DFT results

Compound; Case; Functional; Remark; Result
elementary step CH₃OH* → CH₃O* + H* on F-covered Rh(111) with 11.9 preadsorbed F atoms per nm²; slab area 1.01 × 10⁻¹⁴ cm² per cell; harmonic transition-state theory on rev-vdW-DF2; this method missed its lab check on clean surfaces' barriers; "log10 of the forward rate constant in s⁻¹ (200 °C) -6.7; log10 of the forward rate constant in s⁻¹ (300 °C) -3.1; log10 of the forward rate constant in s⁻¹ (400 °C) -0.6; log10 of the backward rate constant in s⁻¹ (300 °C, per site at unit coverages) 8.4; log10 of the reaction probability per collision from the gas (300 °C, if the layer doesn't block it) -8.2"
the reaction Ru(hfac)2(CO)2* → Ru(hfac)(CO)2* + hfac* on Ru(0001) precovered with 0.6 hfac per nm²; 1.59 nm² cell, hfac: hexafluoroacetylacetonate; harmonic transition-state theory on r²SCAN+rVV10//rev-vdW-DF2; "the same calculation in rev-vdW-DF2 missed its lab check on clean surfaces' barriers; an adsorbed state may be short-lived; DFT didn't follow the whole path; may be too fast, as any rise to the separated fragments isn't counted"; "log10 of the forward rate constant in s⁻¹ (200 °C) -0.3; log10 of the forward rate constant in s⁻¹ (300 °C) 2.2; log10 of the forward rate constant in s⁻¹ (400 °C) 4.0"
reaction MoCp2Cl2* → MoCpCl2* + (Cp)* on Mo(110) precovered with 9.1 CO per nm²; slab area 1.75 × 10⁻¹⁴ cm² per cell; harmonic transition-state theory on r²SCAN+rVV10//rev-vdW-DF2; "the same calculation in rev-vdW-DF2 missed its lab check on clean surfaces' barriers; an adsorbed state may be short-lived; the barrier may be far too high, as the path may not begin at the reactant's lowest pose; no saddle, and the path may rise further; may be too fast, as any rise to the separated fragments isn't counted"; "log10 of the forward rate constant in s⁻¹ (200 °C) 3.4; log10 of the forward rate constant in s⁻¹ (300 °C) 5.3; log10 of the forward rate constant in s⁻¹ (400 °C) 6.7"
the reaction TiF2* + H* → TiF* + HF* on Si/Ti-terminated C54-TiSi2(131) (axes a < b < c); -; harmonic transition-state theory on rev-vdW-DF2; this method missed its lab check on barriers; "log10 of the forward rate constant in s⁻¹ (200 °C, per site at unit coverages) -15.6; log10 of the forward rate constant in s⁻¹ (300 °C, per site at unit coverages) -10.5; log10 of the forward rate constant in s⁻¹ (400 °C, per site at unit coverages) -6.9; log10 of the backward rate constant in s⁻¹ (300 °C, per site at unit coverages) 10.0"
formation of cyclo[CCCHCCH(O)CH]* and H* from cyclo[CCCHCH(O)CHCH]* on the Ir(100) facet; -; harmonic transition-state theory on rev-vdW-DF2; this method missed its lab check on barriers; "log10 of the forward rate constant in s⁻¹ (200 °C) 0.1; log10 of the forward rate constant in s⁻¹ (300 °C) 2.4; log10 of the forward rate constant in s⁻¹ (400 °C) 4.1; log10 of the backward rate constant in s⁻¹ (300 °C, per site at unit coverages) 9.0"
the reaction Ni(Me-amd)* → Ni(CH3NC(CH3)NCH2)* + H* on Al-terminated NiAl(100); Me-amd: N,N'-dimethylacetamidinate; harmonic transition-state theory on rev-vdW-DF2; "this method missed its lab check on barriers; the barrier may be too low, as DFT didn't follow the whole path"; "log10 of the forward rate constant in s⁻¹ (200 °C) 7.9; log10 of the forward rate constant in s⁻¹ (300 °C) 8.8; log10 of the forward rate constant in s⁻¹ (400 °C) 9.5; log10 of the backward rate constant in s⁻¹ (300 °C, per site at unit coverages) 5.7"